Simulation summary

formula & symmetry & case & functional & result \\
\hline
K2CoF4 & C2/m & - & r2SCAN+U & square root of the a-axis mean-square displacement of F at 298 K 0.136 angstrom; rms displacement of F along the b axis at 298 K 0.133 angstrom; u_rms of F along c at 298 K 0.131 angstrom \\
ZnGa2SiAs4 & I-42m & T = 300 K & DFT (r2SCAN) & a-axis phonon thermal conductivity κph 25 W/m·K; b-direction phonon thermal conductivity kph 25 W/m·K; κL along c 24 W/m·K \\